{"formula": "O-covered Mo(110) (0.50 ML, threefold sites, 2×1)", "case": "C atom (bonded to 3 H and N; one of 8 alike) of intact adsorbed Hf(NMe2)4, surface coverage 0.89 nm⁻²", "xc": "r2SCAN ΔSCF on r2SCAN+rVV10 geometries", "remark": "not checked against measurements; partly dissociated, with a bond stretched by over 18%; at best metastable, as a reacted form is lower", "initial-state part of the C 1s shift (relative to C bonded to 3 H and N in gaseous Hf(NMe2)4, after adding the adsorbate-free surface's work function) [eV]": 1.35}
{"formula": "TiN(111) with NH adsorbed at 100% of the lattice positions that the next N atoms would occupy", "case": "C atom (in C6H18HfN3; bonded to 3 H and N; one of 6 alike) of the adsorbed product of the step N-H* + Hf(NMe2)4 → N-Hf(NMe2)3* + HNMe2, surface coverage 1.08 nm⁻²", "xc": "r2SCAN ΔSCF on r2SCAN+rVV10 geometries", "remark": "not checked against measurements; an idealized termination; the product may have lower forms", "initial-state part of the C 1s shift (relative to C bonded to 3 H and N in gaseous Hf(NMe2)4, after adding the adsorbate-free surface's work function) [eV]": -1.17}
{"formula": "α-Al2O3", "sg": "R-3c", "case": "C on O's site next to a vacancy of O, charge +2, atom: C with 1 O at 1.75 Å and 3 Al at 1.96 to 2.13 Å, part of the defect", "xc": "r2SCAN ΔSCF", "remark": "such values missed their lab check", "initial-state part of the C 1s shift (relative to C on Al's site at charge +1) [eV]": -6.37}
{"formula": "adsorbate-free Ru(0001)", "case": "C atom (in C10H10ClHf; bonded to H, 2 C and Hf; one of 8 alike) of reacted HfCp2Cl2 (split into C10H10ClHf (on Ru) and Cl (on Ru)), surface coverage 0.99 nm⁻²", "xc": "r2SCAN ΔSCF on r2SCAN+rVV10 geometries", "remark": "not checked against measurements; other products may be lower", "initial-state part of the C 1s shift (relative to C bonded to H, 2 C and Hf in gaseous HfCp2Cl2, after adding the adsorbate-free surface's work function) [eV]": 1.20}
{"formula": "adsorbate-free Cu(111)", "case": "C atom (in C5CrO5; bonded to O and Cr) of reacted Cr(CO)6 (split into C5CrO5 (on Cu) and CO (on Cu)), surface coverage 1.14 nm⁻²", "xc": "r2SCAN ΔSCF on r2SCAN+rVV10 geometries", "remark": "not checked against measurements; other products may be lower", "initial-state part of the C 1s shift (relative to C bonded to O and Cr in gaseous Cr(CO)6, after adding the adsorbate-free surface's work function) [eV]": -0.26}
{"formula": "bare Si(100), with buckled dimers (p(2×2))", "case": "C atom (bonded to H and C, and to Si of the surface; one of 2 alike) of intact adsorbed C2H2, coverage 0.85 per nm²", "xc": "r2SCAN ΔSCF on r2SCAN+rVV10 geometries", "remark": "not checked against measurements", "initial-state part of the C 1s shift (relative to C bonded to H and C in gaseous C2H2) [eV]": 0.84}
{"formula": "bare NiAl(110)", "case": "C atom (bonded to 3 H and C) of intact adsorbed BuSH, coverage 1.08 per nm²", "xc": "r2SCAN ΔSCF on r2SCAN+rVV10 geometries", "remark": "not checked against measurements", "initial-state part of the C 1s shift (relative to C bonded to 3 H and C in gaseous BuSH, after adding the adsorbate-free surface's work function) [eV]": 0.67}
{"formula": "clean monoclinic HfO2(001) surface", "case": "C atom (in C5H7O2; bonded to O and 2 C; one of 2 alike) of reacted acetylacetone (enol) (split into C5H7O2 (on Hf) and H (on O)), surface coverage 0.95 nm⁻²", "xc": "r2SCAN ΔSCF on r2SCAN+rVV10 geometries", "remark": "not checked against measurements; the surface is metastable, as it has a lower form; other products may be lower", "initial-state part of the C 1s shift (relative to C bonded to O and 2 C in gaseous Hacac, 1.31, 1.38 and 1.49 Å from its heavy neighbours) [eV]": 1.68}
{"formula": "4H-SiC/SiO2 heterostructure formed on the polar faces (model no. 4)", "case": "C atom (bonded to 1 C at 1.57 Å and 3 Si at 1.92 to 1.95 Å; 1.6 Å from the defect's centre; 1.3 Å into the 4H-SiC from the interface at the Si face (0001) of 4H-SiC) at a C dangling bond (backed by three C, a C on a Si site of the top layer) (charge 0; spin moment 1 μB; 1.1 Å into the 4H-SiC from the interface at the Si face (0001) of 4H-SiC) in a stack", "xc": "PBEsol ΔSCF on HSE06 geometries", "remark": "atoms' shifts narrowly missed their lab check; one small model of the interface", "initial-state part of the C 1s shift (relative to the mean line inside the 4H-SiC without the defect) [eV]": 0.74, "final-state (screening) part of the C 1s shift (relative to the mean line inside the 4H-SiC without the defect) [eV]": 0.09}
{"formula": "β-Si3N4 (0001) with surface densities of 6.0 nm⁻² for NH2 and 6.0 nm⁻² for NH", "case": "C atom (bonded to 3 F and C; C-F 1.32 to 1.36 Å, C-C 1.55 Å) of intact adsorbed hexafluoroacetylacetone (enol), surface coverage 0.67 nm⁻²", "xc": "r2SCAN ΔSCF on r2SCAN+rVV10 geometries", "remark": "not checked against measurements; at best metastable, as a reacted form is lower", "initial-state part of the C 1s shift (relative to C bonded to 3 F and C in gaseous Hhfac, 1.34, 1.34, 1.34 and 1.52 Å from its heavy neighbours) [eV]": -2.01}
{"formula": "adsorbate-free Ir(111)", "case": "C atom (in CH3Zn; bonded to 3 H and Zn) of reacted ZnMe2 (split into CH3Zn (on Ir) and CH3 (on Ir)), surface coverage 0.98 nm⁻²", "xc": "r2SCAN ΔSCF on r2SCAN+rVV10 geometries", "remark": "not checked against measurements; other products may be lower", "initial-state part of the C 1s shift (relative to C bonded to 3 H and Zn in gaseous ZnMe2, after adding the adsorbate-free surface's work function) [eV]": 0.72}